Q: What does VASP (PBEsol) give for Nb-doped WS2 (10^20.27 cm⁻³) grown at 1100 °C with an anion share of 0.4?
A: The decimal logarithm of the hole number density per cubic centimetre is 20.27, the E_A − E_V is 0.110 eV, the log10 of the solubility limit in cm⁻³ is 20.71 and the solute supersaturation Δμ is -0.297 eV.